r2SCAN on r2SCAN+rVV10 geometries run on GeSe glass, reaction Ge-Se + HCl → Ge-Cl + H-Se of one molecule with one Ge-Se bond, one typical 2.4 Å bond, attacked Ge coordination: 2 Se + 2 Ge, leaving Se coordination: 2 Ge, angle at leaving Se: 96° (remark: the same calculation in r2SCAN+rVV10 missed its lab check on reaction energies; a learned potential made the glass; the attacked bond doesn't fully break) finished: E(product) − E(empty glass) − E(free molecule) = 1.37 eV
rev-vdW-DF2 run on adsorbed CH2N(CH2)CH2 splitting into adsorbed CH2NCH2 and CH2 on the η2-CuAl(001) slab (Al/Cu-terminated, axes b < c < a) (remark: not checked against measurements) finished: reaction energy for separately adsorbed reactants and products = -0.52 eV
rev-vdW-DF2 run on AlClF2_ads → AlClF_ads + F_ads on aluminum-terminated NiAl(100) (remark: this method puts whole depositions too far uphill) finished: reaction energy for separately adsorbed reactants and products = 0.10 eV
r2SCAN+rVV10 run on otherwise hydrogen-covered Al0.5Ga0.5N(0001) surface, reaction NH2* + H* → NH3(g) (recombinative desorption) at two neighbouring top atoms (Ga-NH2 and Ga-H), three in four outer atoms covered by H, A = 1.02 nm² (remark: not checked against measurements; one random arrangement of the alloy; the initial surface has a lower form; the surface rearranged as it relaxed) finished: energy of the separated products relative to the initial state = 3.03 eV, surface reaction energy before desorption of the gaseous product = 1.19 eV
RPBE//r2SCAN+rVV10 run on otherwise passivated Si(001)-(2×1):Cl surface, reaction F* + H* → HF(g) (recombinative desorption) at the two atoms of one dimer (Ge-F and Ge-H), periodic cell with a 2.36 nm² cross section (remark: not checked against measurements) finished: energy of the separated products relative to the initial state = 1.20 eV, surface reaction energy before desorption of the gaseous product = 1.13 eV, energy required to desorb the gaseous product = 0.07 eV
optB88-vdW//rev-vdW-DF2 run on surface reaction CCHCHCHCC_ads → CCCHCHCC_ads + H_ads on single-crystal Ir(100) (remark: not checked against measurements) finished: reaction energy for separately adsorbed reactants and products = -0.32 eV
optB88-vdW//rev-vdW-DF2 run on dissociation of adsorbed AlF2 into AlF* and F* on Al-terminated ZrAl3(110) (D0₂₃ structure) (remark: this method puts whole depositions too far uphill) finished: reaction energy for separately adsorbed reactants and products = 0.37 eV
RPBE//rev-vdW-DF2 run on H-elimination step cyclo[C(CCH2)CHCHCHCH]* → cyclo[C(CCH2)CCHCHCH]* + H* on a CoSi2(110) slab with Co/Si termination (remark: not checked against measurements) finished: reaction energy for separately adsorbed reactants and products = -0.20 eV
RPBE//r2SCAN+rVV10 run on hydroxylated β-Ga2O3(010), with 5.8 terminal OH and 5.8 bridging OH per nm², reaction O-H* + O-Ga(NMe2)2* → (O)2Ga(NMe2)* + HNMe2 (later ligand exchange; following O-H* + Ga(NMe2)3 → O-Ga(NMe2)2* + HNMe2; the grafted Ga is bonded to one O and one OH of the surface), 1.37 nm² cell (remark: not checked against measurements) finished: reaction energy including product desorption, at the best site found = -0.61 eV
optB88-vdW//rev-vdW-DF2 run on cyclo[C(CH3)(SiI2)CHCHCHCH]* → cyclo[C(CH3)(SiI)CHCHCHCH]* + I* on the Sc/Si-terminated ScSi(010) surface (axes c < a < b) (remark: not checked against measurements; a pose with a barely broken bond is lower) finished: reaction energy for separately adsorbed reactants and products = -0.59 eV
r2SCAN+rVV10//rev-vdW-DF2 run on the reaction CHCCHCHCC* + O* → CCCHCHCC* + OH* on Rh(100) (remark: not checked against measurements) finished: reaction energy for separately adsorbed reactants and products = 0.03 eV
optB88-vdW//rev-vdW-DF2 run on surface reaction HCOOH_ads → COOH_ads + H_ads on Mo(110) with 10.7 × 10¹⁴ cm⁻² of preadsorbed CO, simulation cell of 1.12 nm² in the surface plane (remark: not checked against measurements) finished: reaction energy for separately adsorbed reactants and products = -0.13 eV
HSE06-D3(BJ)//r2SCAN+rVV10 run on amorphous Si2N2O with 1.7 NH2, 3.4 OH and 3.4 NH per nm², etch step (*NH)2(*O)SiF + HF(g) → (*NH)(*O)SiF2 + *NH2 (HF breaking the Si-N back bond, with a neighbouring group of the surface as the proton's relay), at a site where one Si atom starts bonded to F at 1.59, O at 1.64, N at 1.69, N at 1.71 Å, 1.18 nm² cell (remark: not checked against measurements; its edge-sharing tetrahedra may be unusually reactive; one patch of a glass that a learned potential made; one site of one small amorphous model; the surface is metastable, as it has a lower form) finished: E(product) − E(separated reactants) = -1.14 eV
RPBE//r2SCAN+rVV10 run on fluorinated wurtzite ZnO (10-10) surface with an F coverage of 11.9 nm⁻², ligand transfer F* + Zn(C2H5)2 → C2H5* + ZnF(C2H5), which hands C2H5 to a top Zn atom (originally bonded to 4 F and 1 O), lateral cell area of 1.34 nm² (remark: not checked against measurements; other bonds change too; the surface is metastable, as it has a lower form) finished: ΔE from the most strongly bound state found to the isolated products = 0.02 eV
rev-vdW-DF2 run on CH3CH2OH* → CH3CHOH* + H* on Ru(0001) precovered with 2.9 tmm nm⁻², 1.02 nm² cell, tmm: trimethylenemethane (remark: not checked against measurements) finished: reaction energy for separately adsorbed reactants and products = 0.47 eV
rev-vdW-DF2//r2SCAN+rVV10 run on AlN(0001) partially F-terminated (0.75 F per top Al), etch step *AlF + *N + HF(g) + H2O(g) → *AlF-F + *N-H + H2O(g) (HF splitting its H-F bond over AlF and N, with H2O as the proton's relay), site with four N–Al bonds (1.91, 1.93, 1.94, 1.95 Å) on one N in the starting structure, 1.00 nm² per cell (remark: not checked against measurements; other bonds change too; the polar slab has an unscreened field) finished: ΔE_rxn (separated reactants → separated products, best site found) = -1.22 eV